With ωB97X-D3(BJ), we obtain for the reactant complex (RC) for the ligand-exchange reaction NbH$_3$F$_2$ + AlH$_3$ → NbH$_4$F + AlH$_2$F in the gas phase (spin-zero state) an Al-F internuclear distance for the bond formed in going from reactants to products of 4.08 angstrom and a Mayer bond index of the Al-F bond that the reaction creates of 0.00.
With DFT (r2SCAN), we obtain for ZrO$_2$ (polar orthorhombic, No. 29) doped with Y on 3.12% of cation sites and H on 1.56% of anion sites (fully relaxed, single Zr$_{31}$YO$_{63}$H SQS) (remark: not checked against measurements) an a of 5.289 angstrom, a unit-cell dimension along the b axis of 5.079 angstrom and a unit-cell parameter c of 5.107 angstrom.